DFT results

formula	functional	remark	hole barrier [eV]
film of MoW on a-ZrO2	r2SCAN with HSE06 band edges	a learned potential made the glass; doubtful	3.96